Computed values

When adsorbed COH on Al-terminated Ni2Al3(10-11) is calculated with rev-vdW-DF2, the shortest bond from adsorbate C to surface Al is 2.06 Å, the C-O bond length within the adsorbate is 1.46 Å and the O-H bond length within the adsorbate is 0.97 Å. When CH3N(CH2)CH2 adsorbed on η2-CuAl(001) terminated by Al and Cu (axes b < c < a) is calculated with rev-vdW-DF2, the shortest bond from adsorbate C to surface Al is 2.05 Å, the shortest bond from adsorbate N to surface Al is 2.06 Å and the longest C-N bond length within the adsorbate is 1.52 Å.